Simulation summary

crystal	space group	case	functional	result
Fe3Co (010) surface	Cmmm, #65	5.9 Å thick	DFT (PBEsol)	average nearest-neighbor distance 2.394 Å; film thickness measured between the outermost atomic centers 3.998 Å; shortest interatomic contact 2.347 Å
Lu2Pd2In	-	(100) film, about 8 Å thick (on the ordered crystal's own axes), with Hf for the outermost Lu	DFT (PBEsol)	average nearest-neighbor distance 2.757 Å; vertical distance between the top and bottom atoms 5.910 Å; separation between a replacement atom and the closest atom in the rest of the thin film 2.643 Å
TiW	Cmmm	(100) surface, 6.3 Å film	DFT (r2SCAN)	average nearest-neighbor distance 2.635 Å; film thickness measured between the outermost atomic centers 4.711 Å; shortest interatomic contact 2.614 Å
Ga2NAs (11-20) surface	R3m, #160	5.4 Å thick	DFT (PBEsol)	average nearest-neighbor distance 2.041 Å; film thickness measured between the outermost atomic centers 4.530 Å; shortest interatomic contact 1.869 Å
Cu2Sb-type MnAlGe (100) surface	P4/nmm, #129	3.8 Å thick	DFT (PBEsol)	average nearest-neighbor distance 2.492 Å; film thickness measured between the outermost atomic centers 2.652 Å; shortest interatomic contact 2.486 Å
WMoSe4	Pmmn, #59	sheet, layer count 2	PBE+D3(BJ)	average nearest-neighbor distance 2.531 Å; vertical distance between the top and bottom atoms 9.751 Å; mean spacing of neighbouring layers 6.391 Å
In2PSb (11-20) surface	P3m1, #156	6.6 Å thick	DFT (PBEsol)	average nearest-neighbor distance 2.601 Å; film thickness measured between the outermost atomic centers 5.177 Å; shortest interatomic contact 2.505 Å
HfGeO4 (100) surface	Cmmm, #65	9.8 Å thick	DFT (PBE)	average nearest-neighbor distance 1.922 Å; film thickness measured between the outermost atomic centers 9.192 Å; shortest interatomic contact 1.816 Å
chalcopyrite CuGaS2 (110) surface	-	5.7 Å thick	DFT (PBE)	average nearest-neighbor distance 2.266 Å; film thickness measured between the outermost atomic centers 4.359 Å; shortest interatomic contact 2.227 Å
RbScO2 (11-20) surface	P63/mmc, #194	4.9 Å thick	DFT (PBE)	average nearest-neighbor distance 2.204 Å; film thickness measured between the outermost atomic centers 4.795 Å; shortest interatomic contact 1.995 Å
α-cristobalite SiO2 (001) surface	P43212, #96	7.0 Å thick	DFT (PBEsol)	average nearest-neighbor distance 1.580 Å; film thickness measured between the outermost atomic centers 6.063 Å; shortest interatomic contact 1.518 Å
LaOs2Si2 (100) surface	I4/mmm, #139	6.3 Å thick	DFT (r2SCAN)	average nearest-neighbor distance 2.543 Å; film thickness measured between the outermost atomic centers 4.409 Å; shortest interatomic contact 2.340 Å
half-Heusler HfNiSn (110) surface	-	10.8 Å thick	DFT (r2SCAN)	average nearest-neighbor distance 2.565 Å; film thickness measured between the outermost atomic centers 8.889 Å; shortest interatomic contact 2.490 Å
CdZnO2 (100) surface	Pmn21, #31	8.5 Å thick	DFT (PBEsol)	average nearest-neighbor distance 1.979 Å; film thickness measured between the outermost atomic centers 7.116 Å; shortest interatomic contact 1.876 Å
CdGeP2	R3m	(11-20) surface, 6.0 Å film	DFT (PBEsol)	average nearest-neighbor distance 2.334 Å; film thickness measured between the outermost atomic centers 4.785 Å; shortest interatomic contact 2.226 Å
CuPt-ordered Ga2PAs (11-20) surface	-	4.0 Å thick	DFT (PBE)	average nearest-neighbor distance 2.349 Å; film thickness measured between the outermost atomic centers 2.619 Å; shortest interatomic contact 2.310 Å
Al2B3P5 (010) surface	Cm, #8	6.8 Å thick	DFT (PBEsol)	average nearest-neighbor distance 2.019 Å; film thickness measured between the outermost atomic centers 6.160 Å; shortest interatomic contact 1.906 Å
Bi3SbSe3Te3	Pm, #6	sheet, 1-layer-thick film	PBE+D3(BJ)	average nearest-neighbor distance 2.928 Å; vertical distance between the top and bottom atoms 7.508 Å; cell parameter a 4.207 Å; lattice parameter b 7.296 Å
TaWGe2Si2	Amm2	(010) surface, 7.0 Å film	DFT (PBEsol)	average nearest-neighbor distance 2.576 Å; film thickness measured between the outermost atomic centers 5.236 Å; shortest interatomic contact 2.486 Å
θ-Al2O3 (100) surface	-	5.8 Å thick	DFT (PBE)	average nearest-neighbor distance 1.799 Å; film thickness measured between the outermost atomic centers 3.927 Å; shortest interatomic contact 1.780 Å
Ga2AlPSb2 (11-20) surface	P3m1, #156	4.2 Å thick	DFT (PBEsol)	average nearest-neighbor distance 2.458 Å; film thickness measured between the outermost atomic centers 2.914 Å; shortest interatomic contact 2.296 Å
Mo3TlTe3	P63/m	(0001) surface, 9.1 Å film	DFT (PBEsol)	average nearest-neighbor distance 2.762 Å; film thickness measured between the outermost atomic centers 7.029 Å; shortest interatomic contact 2.410 Å
NiAs-type CrTe	P63/mmc	(11-20) surface, 6.1 Å film	DFT (PBEsol)	average nearest-neighbor distance 2.695 Å; film thickness measured between the outermost atomic centers 4.164 Å; shortest interatomic contact 2.680 Å
InTe	R3m, #160	sheet, layer count 2	PBE+D3(BJ)	average nearest-neighbor distance 2.825 Å; vertical distance between the top and bottom atoms 14.29 Å; mean spacing of neighbouring layers 8.701 Å